Computed values

With r2SCAN+rVV10, we obtain for YZn(110) on AlAs(110) a shortest interatomic distance across the interface of 2.60 Å and an interface dipole Δ of -0.559 eV. With r2SCAN+rVV10, we obtain for I4/m Zr5Te4(100) on F-43m CdSe(110) a shortest interatomic distance across the interface of 2.95 Å and an interface dipole Δ of -0.961 eV. With r2SCAN+rVV10, we obtain for fcc Co(111) on Rb2TeCl6(111) a shortest interatomic distance across the interface of 2.31 Å and an interface dipole Δ of 0.529 eV. Calculations on cubic PbTiO3(100) on Si(100) with r2SCAN+rVV10 yield a shortest interatomic distance across the interface of 1.75 Å.